DFT results

formula	space group	method	remark	energy of mixing from In5P4Sb and Al5P4Sb in the I-4 structure [meV/atom]
Al3In2P4Sb	P1	DFT-LDA	doubtful: it includes the strain energy of another functional's geometry	2.966